Computed values

Within DFT-PBEsol, trigonal Cd5ZnS5Se [P3m1] is found to have a heat of formation of -0.65 eV atom⁻¹.

orthorhombic Cs2PbSb2 [Ibam] was studied in DFT-r2SCAN, where its heat of formation equals -0.44 eV atom⁻¹.